compound; case; method; remark; E_form, charge state -2 [eV]
interstitial O in amorphous In-Ga-Zn oxide (In:Ga:Zn = 2:3:1); at a site where it rests at charge 0 as a peroxide ion, with O bonded to Ga at 1.94 Å, In at 2.12 Å, and O bonded to Ga at 2.00 Å, In at 2.61 Å, Fermi level at the conduction band minimum, against ½O2; HISS; "a learned potential made the glass; not checked against measurements, and a related check on crystals missed; one site in one model; includes a lasting rearrangement of the glass"; -2.68